{"formula": "NiPtAl₂", "sg": "P4/mmm", "xc": "DFT-HSE06", "V/N [Å³/atom]": 13.2}
{"formula": "CaMgIn₂", "sg": "Fm3̄m", "xc": "MS0", "V/N [Å³/atom]": 25.3}
{"formula": "TiCoNiAl", "sg": "Pmmm", "xc": "DFT-r2SCAN", "V/N [Å³/atom]": 12.3}
{"formula": "CrB-type YSi", "xc": "DFT (LDA)", "V/N [Å³/atom]": 20.6}
{"formula": "Mg₂Y₃Sc", "sg": "P4/mmm", "case": "+1.5% axial strain in the [100] direction", "xc": "DFT-HSE06", "V/N [Å³/atom]": 28.5}
{"formula": "ordered BeZnS₀.₅Te₁.₅", "sg": "Pm", "xc": "PET-OMat-S (machine-learned potential)", "V/N [Å³/atom]": 23.7}
{"formula": "LiBaP", "sg": "P4/nmm", "xc": "SevenNet-l3i5 (machine-learned potential)", "V/N [Å³/atom]": 24.9}
{"formula": "GaTaO₄", "sg": "Cmmm", "xc": "DFT-HSE06", "V/N [Å³/atom]": 10.9}
{"formula": "TiVGe", "sg": "I4/mmm", "xc": "AM05", "V/N [Å³/atom]": 14.6}
{"formula": "Cd2Zn2S3Te", "sg": "R3m", "case": "-3% biaxial strain in the (0001) plane", "xc": "DFT-PBEsol", "V/N [Å³/atom]": 22.9}
{"formula": "InGaAl₄P₂As₄", "sg": "Cm", "case": "+1% equibiaxial strain in (100)", "xc": "DFT-r2SCAN", "V/N [Å³/atom]": 23.2}
{"formula": "CuBS₂", "sg": "P2₁", "xc": "DFT-PBEsol", "V/N [Å³/atom]": 15.2}